| compound | method | remark | reaction energy (each species adsorbed separately) [eV] |
|---|---|---|---|
| BH2N(C(CH3)(NCH3))(CH3)* → BHN(C(CH3)(NCH3))(CH3)* + H* on the Ru(10-11) surface | r²SCAN+rVV10//rev-vdW-DF2 | not checked against measurements; a lower, chelated state may have been missed | -0.41 |